Compound	Case	Theory	Remark	¹¹⁵In quadrupole coupling C_Q (eQV_zz/h) [MHz]
low-density a-InGaZnO4 (ρ = 5.24 g/cm³)	In atom (bonded to 5 O; 3.59 Å from the defect) at an O vacancy holding two H (charge 0; as two H on metals; the missing O was bonded to 2 In and 2 Zn; nearest metals Zn at 2.1 Å, In at 2.2 Å, Zn at 2.6 Å, In at 3.2 Å and Ga at 3.4 Å)	LAK on r2SCAN geometries	such values missed their lab check, which had only other elements; a learned potential made the glass; includes a lasting rearrangement of the glass	-199